Within PET-OMat-S (machine-learned potential), substitutional tin on the silver site in monoclinic Ag2CO3 (1 in 12) is found to have a substitutional energy of -0.81 eV.
SrLaIn(10-10) (P63/mmc) (9.7 Å film) was studied in PET-MAD-S 1.6 (machine-learned potential), where its specific surface energy equals 0.97 J m-2.
W2Mo2Co(010) (Cm) (7.8 Å film) was studied in PET-OMat-S (machine-learned potential), where its specific surface energy equals 3.01 J m-2.
Within rMS-RPBEl, a neutral Ra vacancy in RaSr2F6 (I4/mmm) (36-atom cell) is found to have a cell spin magnetic moment of 2 Bohr magnetons and a maximum spin magnetic moment on a single atom of 0.168 Bohr magnetons.
A thin (001)-oriented layer of Hf2O (about 8 Å thick) was studied in HSE06, where its mean density of states in a window of roughly ±0.2 eV centred on EF equals 0.469 states/eV per atom.
Within r²SCAN, substitutional copper on the mercury site in Cd2HgZnS4 (Pm) (1 in 4) is found to have a substitutional energy of 0.41 eV.
Within r²SCAN, the (11-20) surface of Ti2PtNiAl2 (P-6m2) (6.5 Å film) is found to have a mean density of states in a window of roughly ±0.2 eV centred on EF of 1.112 states/eV per atom.
Within HSE06, AuSn2Sb(10-10) (R-3m) (6.1 Å film) is found to have a WF of 4.27 eV.